With HSE, we obtain for BeTiAs2O8 in I-4, #82 a net magnetic moment of 0.00 μB/atom. With r²SCAN, we obtain for RuVHf15Mg15B64 in P6/mmm, #191 (remark: the magnetic order is undecided) a net magnetic moment of 0.01 μB/atom. Calculations on Co8Ir15Zn9 in P3m1 with r²SCAN yield a net magnetic moment of 0.65 μB/atom. With r²SCAN, we obtain for α-MnTe in P63/mmc, #194 a net magnetic moment of 0.00 μB/atom. With r2SCAN+rVV10, we obtain for In4AsSe3 in I4/mmm, #139 a net magnetic moment of 0.00 μB/atom. With r²SCAN, we obtain for ThC in P63/mmc, #194 a net magnetic moment of 0.00 μB/atom. Calculations on In4ZnAs4Te in Cc, #9 with r²SCAN yield a net magnetic moment of 0.00 μB/atom. Calculations on MgLi2Br4 in Fmmm, #69 with r2SCAN+rVV10 yield a net magnetic moment of 0.00 μB/atom. Calculations on Zr2Sc6Mg3Te14Se2 in R3m, #160 with r2SCAN+rVV10 yield a net magnetic moment of 0.00 μB/atom. Calculations on Ga14O20S in P-1, #2 with HSE yield a net magnetic moment of 0.00 μB/atom. Calculations on NbCl5 in C2/m, #12 with r2SCAN+rVV10 yield a net magnetic moment of 0.00 μB/atom. With DFT-LDA, we obtain for InGaO3 in Pnma a net magnetic moment of 0.00 μB/atom. Calculations on NbAcO4 in P21/c, #14 with r2SCAN+rVV10 yield a net magnetic moment of 0.00 μB/atom. Calculations on Fe5Ni6Ga in P-3m1 with r²SCAN yield a net magnetic moment of 1.51 μB/atom. With r2SCAN+rVV10, we obtain for Cd3Cu8GdGe4AsTe4Se11 in Pm, #6 (remark: the magnetic order is undecided) a net magnetic moment of 0.22 μB/atom. Calculations on Pr9NaSi6O24S2 in P3, #143 with r²SCAN (remark: 4f moments left out) yield a net magnetic moment of 0.00 μB/atom. Calculations on α-CrHgO4 with r2SCAN+U yield a net magnetic moment of 0.00 μB/atom. Calculations on CaBa2B2N4 in Cmmm, #65 with r2SCAN+rVV10 yield a net magnetic moment of 0.00 μB/atom. Calculations on Zr9Ta7N24 in R3 with r²SCAN yield a net magnetic moment of 0.00 μB/atom. Calculations on Os5Ti4Si in P4/mmm, #123 with GGA-PBEsol yield a net magnetic moment of 0.00 μB/atom. Calculations on Zr3TlTe2 in P4/mmm, #123 with r²SCAN yield a net magnetic moment of 0.00 μB/atom. With r2SCAN+rVV10, we obtain for Zr2O2SeS in P21, #4 a net magnetic moment of 0.00 μB/atom. With r2SCAN+rVV10, we obtain for Mo3NbO11 in Cm, #8 a net magnetic moment of 0.00 μB/atom. Calculations on Al6Be2Ru3Sc in P6/mmm, #191 with r²SCAN yield a net magnetic moment of 0.00 μB/atom. Calculations on Li2C5O5·2H2O in C2/c, #15 with r2SCAN+rVV10 yield a net magnetic moment of 0.00 μB/atom. With GGA-PBEsol, we obtain for KTi3N4 in R-3m a net magnetic moment of 0.00 μB/atom. In experiments on FeB (FeB type, Pnma), the saturation moment per atom is 0.56 μB (bulk magnetic measurements). With r²SCAN, we obtain for FeB in P-6m2, #187 (remark: the magnetic order is undecided) a net magnetic moment of 0.00 μB/atom. With r2SCAN0, we obtain for MgCN2 in R-3m, #166 a net magnetic moment of 0.00 μB/atom. With r²SCAN, we obtain for Sn2Li2Te3 in R-3m, #166 a net magnetic moment of 0.00 μB/atom. Calculations on NbPd3Te in Amm2 with r²SCAN yield a net magnetic moment of 0.02 μB/atom. Calculations on Mn4SiP3 in Pm with r²SCAN (remark: the magnetic order is undecided) yield a net magnetic moment of 0.00 μB/atom. Calculations on TbH2Cl in R-3m, #166 with HSE06+D3 (remark: 4f moments left out) yield a net magnetic moment of 0.00 μB/atom.